{"formula": "CdLaCsTe3", "sg": "Cmcm", "xc": "r2SCAN", "B_0 [GPa]": 17}
{"formula": "(11-22) Ti5As3 surface", "sg": "P63/mcm", "xc": "r2SCAN", "electron work function [eV]": 3.77}